Calculated properties

Q: What does DFT (LDA) give for monoclinic Cd1 Pb5 S6 [C2/m, #12]?
A: The calculated energy band gap is 0.68 eV.